Simulation summary

Formula & Space group & System & Method & Result \\
\hline
Mg$_2$BaO$_3$ & Immm & - & a fit to the RPA's screening (on r2SCAN's bands) & inverse screening length 1.39 Å⁻¹ \\
HfSc$_{17}$B$_{36}$ & R$\bar{3}$m & - & DFT (r2SCAN) & magnetic moment 0.00 μB per atom \\
Bi$_8$PbCa$_8$K$_7$Cl$_{48}$ & P$\bar{1}$ & - & HSEsol & mass per unit volume 3.00 g cm⁻³; signed distance to the hull of all other phases (positive above) 27 meV atom⁻¹ \\
fluorite-type Ga$_2$Pt & Fm$\bar{3}$m & - & DFT (r2SCAN) & formation enthalpy -0.63 eV/atom \\
WC-type tantalum nitride & - & - & DFT-PBEsol & magnetic moment 0.00 μB per atom \\
Zn$_2$AgBO$_4$ & I$\bar{4}$2m & - & DFT (r2SCAN) & magnetic moment 0.00 μB per atom \\
MnV$_3$Ta$_2$(02$\bar{2}$1) & R$\bar{3}$m & spin polarization neglected & DFT-PBEsol & γ$_{surf}$ 3.36 J m-2 \\
GaSm$_2$Ge & P2$_1$/m & - & DFT (r2SCAN) & K$_0$ 75 GPa \\
AlIn$_2$P$_3$ & Cc & carriers: holes & HSE06 with spin-orbit coupling where it matters, at 300 K & valence-band DOS effective mass m$_d$* from HSE06 0.88 m₀ \\
wolframite-type scandium niobate(010) & P2/c & - & HSE06, as a correction to r2SCAN+rVV10 & ionisation energy calculated with HSE06 8.09 eV; electron affinity χ of the lowest-energy surface calculated with HSE06 2.95 eV \\
Hf$_4$C$_3$ & C2/m & - & DFT (r2SCAN) & formation enthalpy -0.97 eV/atom \\
Ni$_6$Lu$_3$Si$_2$ & Im$\bar{3}$m & - & DFT (r2SCAN) & shear modulus of elasticity 83 GPa; Young's modulus 208 GPa \\
bis(pentafluorophenyl) telluride & P2$_1$ & - & hybrid DFT (HSE06) & calculated band-gap energy 3.74 eV \\
ZnCu$_2$Ni(111) & P4/mmm & - & the study of adsorption in HSE06 (starting from r2SCAN's structures) & H adsorption energy (HSE06) -0.72 eV \\
Ta16SiC8As7 & P-6m2 & - & DFT (r2SCAN) & magnetic moment 0.00 μB per atom \\
Cs3AuPb4 & Pmmn & - & DFT (r2SCAN) & average volume per atom 45.7 A^3/atom \\
NiSmP(10$\bar{1}$4) & P6$_3$/mmc & spin polarization neglected & DFT (r2SCAN) & electron work function 3.42 eV \\
In$_2$SiTe & I$\bar{4}$2d & - & the study of doping limits (r2SCAN+rVV10, against HSE06's band edges) & VBM-referenced Fermi energy at the hole-doping limit 0.39 eV; n-type doping limit (E$_{CBM}$ − E$_F$) -0.10 eV \\
Ru$_{15}$B$_{24}$P & P3m1 & - & DFT (r2SCAN) & magnetic moment 0.00 μB per atom \\
Ag3CdIn & P21/m & (010) surface & DFT (r2SCAN) & γ$_{surf}$ 0.70 J m-2 \\
Al$_2$Zn$_9$La$_3$ & Immm & - & r2SCAN+rVV10 & magnetic moment 0.00 μB per atom \\
ZrTbO$_3$Cl & C2/m & - & DFT (r2SCAN) & mass per unit volume 5.56 g cm⁻³; signed distance to the hull of all other phases (positive above) 28 meV atom⁻¹ \\
Zr$_3$ThN & Pmn2$_1$ & - & DFT (r2SCAN) & average volume per atom 21.5 A^3/atom \\
Zn$_{15}$HgSi$_8$O$_{40}$ & P1 & - & hybrid DFT (HSE06) & calculated E$_g$ (with SOC) 3.95 eV \\
ReBi$_{16}$Lu$_{15}$O$_{48}$ & P1 & - & DFT (r2SCAN) & formation enthalpy -2.43 eV/atom \\
Heusler compound CrRu$_2$Si(110) & - & - & DFT (r2SCAN) & CO adsorption energy (r2SCAN) -2.158 eV \\
Sn$_3$AuSe$_2$(110) & I4/mmm & - & r2SCAN+rVV10 & electron work function 4.17 eV \\
GaScO$_3$(21$\bar{3}$0) & P6$_3$cm & - & DFT (r2SCAN) & γ$_{surf}$ 1.29 J m-2 \\
Pb$_3$Sc$_2$Na$_3$ & P6$_3$/mcm & - & DFT (r2SCAN) & average energy of a set of vacancies 1.04 eV \\
Al$_2$MgAs$_2$ & R$\bar{3}$m & - & DFT (r2SCAN) & minimum swap energy ΔE$_{swap}$ over pairs of unlike atoms 1.58 eV \\
In2Te & P-3m1 & - & r2SCAN+rVV10 & K$_0$ 25 GPa \\
Gd2In & P63/mmc & - & DFT (r2SCAN) & mass per unit volume 8.23 g cm⁻³; signed distance to the hull of all other phases (positive above) -22 meV atom⁻¹; atomisation energy per atom 3.96 eV/atom; DOS at E$_F$ 0.85 per eV per atom \\